Calculated properties

aluminium antimonide by rev-vdW-DF2 => zone-center TO phonon frequency 307 cm-1; vs lab value: zone-centre TO phonon = 39.5 meV (single crystal, 300 K, p-type, infrared reflectivity)
delafossite LaCuO2 (R-3m) by PBE0 (remark: the highest polar mode's) => zone-center TO phonon frequency 609 cm-1
cubic thallium monoiodide by HSE06+D3 => zone-center TO phonon frequency 38.9 cm-1; vs lab value: zone-centre TO phonon = 52 cm⁻¹ (CsCl type)
cubic cadmium difluoride by r2SCAN-L => zone-center TO phonon frequency 216 cm-1; vs lab value: zone-centre TO phonon = 200 cm⁻¹ (fluorite, far-IR reflectance)